Calculated properties

Calculations on N on C's site next to Ti on Si's site in 4H-SiC (P63mc) (4H polytype, charge +1, on the C site with 4 Si at 1.88 to 1.90 Å and the Si site with 4 C at 1.88 to 1.89 Å) with DFT-r2SCAN (remark: such values missed their lab check) yield a Si 2p core-electron binding energy shift ΔCEBE referenced to defect-free bulk (initial-state model, mean of 2 atoms at a distance of 3.3 Å from the defect centre) of 0.41 eV, a C 1s core-electron binding energy shift ΔCEBE referenced to defect-free bulk (initial-state model, mean of 2 atoms at a distance of 3.6 Å from the defect centre) of 0.46 eV and a C 1s core-electron binding energy shift ΔCEBE referenced to defect-free bulk (initial-state model, mean of 2 atoms at a distance of 3.8 Å from the defect centre) of 0.41 eV.